Calculated properties

argutite (germania), substitutional Rh on the Ge site (Rh_Ge), charge 0, spin 1/2, about D2h symmetry, nucleus: Ge with 6 O at 1.86 to 1.91 Å, 3.45 Å from the atom with the most spin, mean of 4 alike by HSE (remark: the isotropic part lacks core polarization) => isotropic hyperfine coupling A_iso of the ⁷³Ge nucleus 1.73 MHz, b(⁷³Ge) (hyperfine tensor with A∥ = a + 2b) -0.02 MHz
germanium, substitutional Cd atom (Cd_Ge), at the measured lattice, charge 0, spin 1, about C3v symmetry, nucleus: Ge with 3 Ge at 2.43 Å and 1 Cd at 2.51 Å, 4.17 Å from the atom with the most spin by PBEsol on HSE06 geometries (remark: probably depends on the cell's size; sensitive to the k-mesh; rough, as it's sensitive to the k-mesh; the isotropic part lacks core polarization) => isotropic hyperfine coupling A_iso of the ⁷³Ge nucleus 1.92 MHz, b(⁷³Ge) (hyperfine tensor with A∥ = a + 2b) 0.17 MHz
zinc-blende Si0.5Ge0.5, substitutional Au on the Si site (Au_Si), an ordered alloy, charge +1, spin 1, about C1 symmetry, nucleus: Ge with 3 Si at 2.38 to 2.41 Å and 1 Au at 2.49 Å, 2.49 Å from the atom with the most spin by HSE (remark: the ground state is unsure; the isotropic part lacks core polarization) => isotropic hyperfine coupling A_iso of the ⁷³Ge nucleus -15.6 MHz, b(⁷³Ge) (hyperfine tensor with A∥ = a + 2b) -6.37 MHz